| compound | symmetry | system | theory | result |
|---|---|---|---|---|
| Ga2B4As3Sb3 | P3m1 | Be substituting for B (site 3 of 4), 1 in 12 | HSE06 | calculated largest gap near E_F 0.586 eV; calculated ε(lowest unoccupied) − ε(highest occupied) 0.000 eV |
| monoclinic BK2NaP2 | No. 12 | barium-on-potassium substitution (6-fold site), 1 in 12 | r²SCAN | total magnetization of the cell 1 Bohr magnetons; largest atomic spin magnetic moment 0.103 Bohr magnetons |